DFT results

DFT-r2SCAN gives AcPtSn2 (space group Cmcm) a Vzz at the Pt nucleus of -3.00 ×10²¹ V/m² and a Pt-site field-gradient asymmetry parameter of 0.40.
r²SCAN+rVV10 predicts that K₂Au₂Se₃ (space group #15) has a Vzz at the Au nucleus of -49.8 ×10²¹ V/m² and an Au-site field-gradient asymmetry parameter of 0.02.
DFT-r2SCAN gives SrPdPtIn (space group #160) a Vzz at the Pt nucleus of 21.5 ×10²¹ V/m² and a Pt-site field-gradient asymmetry parameter of 0.00.
DFT-r2SCAN predicts that Ba₂AuZnSn₂ (space group #187) has a Vzz at the Au nucleus of 28.5 ×10²¹ V/m² and an Au-site field-gradient asymmetry parameter of 0.00.